Calculated properties

orthorhombic LiSrBiMoO6 [Pna2_1], (011) surface plane; r²SCAN; γ_surf: 0.49 J/m²
monoclinic Cu9Nb8O24 [C2/m], (11-2) surface plane; r²SCAN; γ_surf: 0.77 J/m²